Calculated properties

| Formula | Symmetry | Functional | Elastic tensor component C44 [GPa] | ν_H | Estimated Vickers hardness (empirical correlation) [GPa] | v_L (polycrystal) [km/s] | Aggregate shear-wave velocity V_S [km/s] | Debye characteristic temperature from elastic data [K] |
|---|---|---|---|---|---|---|---|---|
| Ga5PSb4 | R3m | PET-OMat-S (machine-learned potential) | 26.44 | 0.244 | 4.452 | 4.128 | 2.401 | 260.8 |